| Compound | Symmetry | System | Method | Remark | Result |
|---|---|---|---|---|---|
| MoP | P-6m2, hexagonal | - | PBEsol + non-self-consistent spin-orbit coupling on rescaled r²SCAN geometries | not checked against measurements | bulk ballistic conductance per unit area along [10-10] at 300 K 0.619 ×10¹⁵ S/m² |
| TiSi2 | Fddd, orthorhombic | a < b < c axis setting | PBEsol on rescaled r²SCAN geometries | not checked against measurements | bulk ballistic conductance per unit area along [100] at 300 K 0.672 ×10¹⁵ S/m² |